First-principles data

alpha-zirconium monosilicide, r²SCAN geometry, b < c < a setting; r²SCAN + Boltzmann transport with a constant relaxation time (remark: this method missed its lab check on Hall coefficients for a constant mean free path; a component's sign depends on the scattering that is assumed); ordinary Hall effect (OHE) coefficient in a weak a-axis magnetic field at 295 K (negative for electrons) -13.1 ×10⁻¹⁰ m³/C; ordinary Hall coefficient R0 at 295 K in a weak field parallel to b (negative for electron-like carriers) -26.7 ×10⁻¹⁰ m³/C; ordinary Hall coefficient R0 in the low-field limit (T = 295 K, H ∥ c, negative for electrons) -8.99 ×10⁻¹⁰ m³/C; direction-averaged ordinary low-field Hall coefficient RH at 295 K (negative for electrons) -16.3 ×10⁻¹⁰ m³/C
TaBe12 (space group I4/mmm, No. 139), DFT-r2SCAN optimised crystal structure; r²SCAN + SOC + Boltzmann transport with a constant mean free path (remark: the same calculation in r2SCAN missed its lab check); ordinary Hall effect (OHE) coefficient in a weak a-axis magnetic field at 295 K (negative for electrons) 1.72 ×10⁻¹⁰ m³/C; ordinary Hall coefficient R0 in the low-field limit (T = 295 K, H ∥ c, negative for electrons) 2.14 ×10⁻¹⁰ m³/C; direction-averaged ordinary low-field Hall coefficient RH at 295 K (negative for electrons) 1.86 ×10⁻¹⁰ m³/C
CaNiGe (space group P4/nmm), r2SCAN structure; HSE06 + Boltzmann transport with a constant mean free path (remark: the same calculation in r2SCAN missed its lab check; so anisotropic that a polycrystal's value can lie far from the mean); ordinary Hall effect (OHE) coefficient in a weak a-axis magnetic field at 295 K (negative for electrons) 0.609 ×10⁻¹⁰ m³/C; ordinary Hall coefficient R0 in the low-field limit (T = 295 K, H ∥ c, negative for electrons) 1.46 ×10⁻¹⁰ m³/C; direction-averaged ordinary low-field Hall coefficient RH at 295 K (negative for electrons) 0.892 ×10⁻¹⁰ m³/C
lanthanum tritelluride (space group Cmcm, No. 63), geometry optimized at the r²SCAN level, axis convention a < c < b; HSE06 + Boltzmann transport with a constant mean free path (remark: the same calculation in r2SCAN missed its lab check; without dispersion, so weakly bound layers or chains may lie too far apart; may not be converged; so anisotropic that a polycrystal's value can lie far from the mean; numerically unsure, as it hardly conducts in one direction); ordinary Hall effect (OHE) coefficient in a weak a-axis magnetic field at 295 K (negative for electrons) -5.86 ×10⁻¹⁰ m³/C; ordinary Hall coefficient R0 at 295 K in a weak field parallel to b (negative for electron-like carriers) 0.023 ×10⁻¹⁰ m³/C; ordinary Hall coefficient R0 in the low-field limit (T = 295 K, H ∥ c, negative for electrons) -6.11 ×10⁻¹⁰ m³/C; direction-averaged ordinary low-field Hall coefficient RH at 295 K (negative for electrons) -3.98 ×10⁻¹⁰ m³/C
CaCdSn (space group P-62m, No. 189), DFT-r2SCAN optimised crystal structure; HSE06 + Boltzmann transport with a constant relaxation time (remark: the same calculation in r2SCAN missed its lab check on Hall coefficients for a constant mean free path; its Fermi surface is small, so slight doping could change this greatly; the mean Hall coefficient's sign depends on the scattering that is assumed); ordinary Hall effect (OHE) coefficient in a weak a-axis magnetic field at 295 K (negative for electrons) 118 ×10⁻¹⁰ m³/C; ordinary Hall coefficient R0 in the low-field limit (T = 295 K, H ∥ c, negative for electrons) 11.0 ×10⁻¹⁰ m³/C; direction-averaged ordinary low-field Hall coefficient RH at 295 K (negative for electrons) 82.6 ×10⁻¹⁰ m³/C
ZrTe3 (space group P21/m), r2SCAN structure, axes b < a < c; PBEsol + Boltzmann transport with a constant mean free path (remark: the same calculation in r2SCAN missed its lab check; without dispersion, so weakly bound layers or chains may lie too far apart; a component's sign depends on the scattering that is assumed; so anisotropic that a polycrystal's value can lie far from the mean; numerically unsure, as it hardly conducts in one direction); direction-averaged ordinary low-field Hall coefficient RH at 295 K (negative for electrons) -12.7 ×10⁻¹⁰ m³/C
Zr2Al4C5 (space group R-3m, No. 166), DFT-r2SCAN optimised crystal structure; PBEsol + Boltzmann transport with a constant mean free path (remark: the same calculation in r2SCAN missed its lab check; so anisotropic that a polycrystal's value can lie far from the mean); ordinary Hall effect (OHE) coefficient in a weak a-axis magnetic field at 295 K (negative for electrons) 11.9 ×10⁻¹⁰ m³/C; ordinary Hall coefficient R0 in the low-field limit (T = 295 K, H ∥ c, negative for electrons) -0.555 ×10⁻¹⁰ m³/C; direction-averaged ordinary low-field Hall coefficient RH at 295 K (negative for electrons) 7.72 ×10⁻¹⁰ m³/C
half-Heusler MgNiBi (space group F-43m), r2SCAN structure; r²SCAN + Boltzmann transport with a constant mean free path (remark: this method missed its lab check); ordinary Hall coefficient for ωcτ ≪ 1 at 295 K (RH < 0 for electrons) 2.11 ×10⁻¹⁰ m³/C